With PET-OMat-S (machine-learned potential), we obtain for the neutral v$_{\mathrm{Cr}}$ defect in CuCoCr$_4$S$_8$ in F-43m, cubic (28-atom cell, μ$_i$ = μ$_i$(pure element)) an E$_f$ of 3.25 eV.